Calculated properties

crystal & symmetry & case & method & remark & result \\
\hline
MgTi2N3 & Immm & (001) surface, sites: 1 & RPA, on RPBE's structures & - & RPA adsorption energy of H 0.44 eV \\
(1 1 1) NiPtSi surface & P4/nmm, #129 & sites: 1 & RPA, on RPBE's structures & - & RPA adsorption energy of H -0.27 eV \\
(0 1 0) B$_{3}$Nb$_{2}$Sn surface & Cmmm, #65 & sites: 1 & RPA, on RPBE's structures & - & RPA adsorption energy of H 0.16 eV \\
(0 0 1) Ge$_{4}$Ir$_{3}$Na$_{4}$Ru surface & P$\bar{4}$2m, #111 & sites: 1 & RPA, on RPBE's structures & - & RPA adsorption energy of H -0.31 eV; E$_{ads}$^RPA(CO) -0.09 eV; adsorption energy difference (H minus CO) in the random phase approximation -0.22 eV \\
LaPtP & P-6m2 & (10-11) surface, sites: 1 & RPA, on RPBE's structures & - & RPA adsorption energy of H -0.75 eV \\
(0 1 1) Ba$_{3}$O$_{2}$Te surface & Immm, #71 & sites: 1 & the study of adsorption in the RPA (on RPBE's orbitals and r²SCAN+rVV10's structures) & - & RPA adsorption energy of H 0.12 eV \\
triiron tetraselenide (Fe$_{3}$Se$_{4}$) & Fd$\bar{3}$m, #227 & (1 1 1) facet, sites: 2 & RPA, on RPBE's structures & - & RPA adsorption energy of H 0.11 eV \\
(1 0 1) Ge$_{2}$IrNi surface & Pmn2$_{1}$, #31 & sites: 2 & RPA, on RPBE's structures & - & RPA adsorption energy of H -0.29 eV \\
CaPd2Si2 & I4/mmm & (112) surface, sites: 2 & RPA, on RPBE's structures & - & RPA adsorption energy of H -0.44 eV; E$_{ads}$^RPA(CO) -0.34 eV; adsorption energy difference (H minus CO) in the random phase approximation -0.09 eV \\
dimolybdenum carbide (Mo$_{2}$C) & Pnnm, #58 & (0 1 1) facet, sites: 1 & RPA, on RPBE's structures & - & RPA adsorption energy of H -0.53 eV \\
(10$\bar{1}$0) As$_{2}$CoMn surface & P$\bar{3}$m1, #164 & sites: 1 & RPA, on RPBE's structures & - & RPA adsorption energy of H -0.31 eV; RPA adsorption energy of S -0.60 eV; ΔΔE_ads(H − S) at the RPA level 0.28 eV \\
(0 0 1) In$_{3}$Ni surface & P4$_{2}$/mnm, #136 & sites: 1 & RPA, on RPBE's structures & relaxed again to a volume 8% larger than its try's & RPA adsorption energy of H 0.09 eV \\
zirconium sesquioxide (Zr$_{2}$O$_{3}$) & P$\bar{4}$m2, #115 & (1 0 1) facet, sites: 1 & RPA, on RPBE's structures & - & RPA adsorption energy of H -0.92 eV \\
NbRh4Ga3 & P21/m & (100) surface, sites: 1 & RPA, on RPBE's structures & - & RPA adsorption energy of H -0.70 eV \\
iridium dioxide (IrO$_{2}$) & Pa$\bar{3}$, #205 & (1 0 0) facet & RPA, on RPBE's structures & - & RPA adsorption energy of H -0.87 eV \\
milotaite (PdSbSe) & - & (1 0 0) facet, sites: 1 & RPA, on RPBE's structures & - & RPA adsorption energy of H 0.18 eV \\